{"formula": "SrPb4(PO4)3(OH)", "sg": "P63", "xc": "r2SCAN", "magnetic moment per atom [μB/atom]": 0.00}
{"formula": "AsK2S3Tl", "sg": "Cm, No. 8", "case": "start: r²SCAN", "xc": "G0W0@r²SCAN", "G0W0-corrected r2SCAN minimum direct band gap [eV]": 3.76, "lowest direct bandgap relative to the fundamental bandgap (one-shot GW from r2SCAN) [eV]": 0.33}
{"formula": "Tc3N", "sg": "P-6m2", "xc": "phonons alone in PBEsol, at 300 K", "electron mean free path at 300 K [nm]": 6.0}
{"formula": "BrOSb", "sg": "C2/m, No. 12", "xc": "HSE06", "theoretical direct gap E_g^dir [eV]": 3.09}
{"formula": "K3Cu3As2 (potassium copper arsenide)", "sg": "R-3m, No. 166", "xc": "r²SCAN+rVV10", "theoretical density [g/cm³]": 3.99, "formation energy ΔE_cp relative to the most competing phases [meV/atom]": -6, "cohesive energy per atom [eV atom⁻¹]": 3.04}
{"formula": "ScTaO4 (scandium tantalum oxide)", "sg": "I-4m2, No. 119", "xc": "r2SCAN", "volume per atom [Å³/atom]": 13.2}
{"formula": "MgNiSi (magnesium nickel silicide)", "sg": "Pnma, No. 62", "xc": "r2SCAN", "spectral bandwidth of optical hyperbolicity [eV]": 0.00, "chroma C*": 11, "color coordinate L*": 77, "colour coordinate a*": 3, "CIE b*": 10, "smallest principal plasma frequency ħω_p [eV]": 3.59}
{"formula": "TeO2", "sg": "P62", "xc": "HSE06, of the electrons alone, at long wavelengths", "refractive index anisotropy (Δn)": 0.248, "refractive index n": 1.990, "lab value": "TeO2 (phase not stated): refractive index = 2.26 (single crystal, at 630 nm, anomalous Bragg diffraction geometry); TeO2 (tellurite, Pbca): size of the birefringence = 0.35 (single crystal, at 671 nm)"}